Simulation summary

We ran r²SCAN on the (103) surface of YCu2Si2 (space group I4/mmm) and found that its work function Φ is 4.2 eV.
When LiBiGeS4 (space group P4/nnc) is calculated with a fit to the RPA's screening (on r2SCAN's bands), the screening parameter μ is 1.21 Å⁻¹.
We ran r2SCAN+rVV10 on TlScZr2Se6 (space group R-3, No. 148) and found that its compression modulus is 28 GPa.
We ran DD-r2SCANH with spin-orbit coupling on LiGaAlAsTe2 (space group Cmc2_1, No. 36) and found that its calculated band gap is 1.8 eV.